1. tetragonal Pt2SrZr2 [I4/mmm], Zr_i^0 center, 25-site supercell: DFT (r2SCAN) maximum host-atom displacement 0.635 angstrom
2. orthorhombic Cd3S2Se2Zn [Amm2], V_Se^0 center, 32-site supercell: DFT (PBEsol) maximum host-atom displacement 1.355 angstrom
3. trigonal Mo7N8Ru [P3m1], H_i^0 center, 32-site supercell: DFT (r2SCAN) maximum host-atom displacement 0.233 angstrom
4. TaMoS2Se2 [P3m1], neutral Mo interstitial, 36-atom cell: r²SCAN+rVV10 (remark: doubtful: the cells may differ in a second way, such as a distortion that only some of them made, so their differences needn't come from the stated change) maximum host-atom displacement 2.037 angstrom
5. tetragonal CaNi8 [I4/mmm], H_i^0 center, 27-site supercell: DFT (r2SCAN) maximum host-atom displacement 0.117 angstrom
6. monoclinic Mg5NiO6 [C2/m], H_i^0 center, 36-site supercell: DFT (r2SCAN) maximum host-atom displacement 0.251 angstrom
7. cubic AlOSc3 [Pm-3m], B_i^0 center, 40-site supercell: DFT (r2SCAN) maximum host-atom displacement 0.054 angstrom
8. monoclinic Cd5MgS4Te2 [Cm], Te_i^0 center, 36-site supercell: DFT (r2SCAN) maximum host-atom displacement 1.296 angstrom